{"compound": "the reaction Ta(HN(CH3)2)(N(CH3)2)2(NH)* → Ta(N(CH3)2)2(NH)* + HN(CH3)2* on N-terminated ε-TaN(10-11)", "method": "rev-vdW-DF2", "Ta-N separation at the saddle point for the dissociating bond [Å]": 3.84, "absolute value of the transition-state imaginary frequency, frozen slab [cm-1]": 37, "total net Bader charge of the adsorbed species in the TS geometry [e]": -0.30, "ZPE correction to Ea,fwd [eV]": -0.09}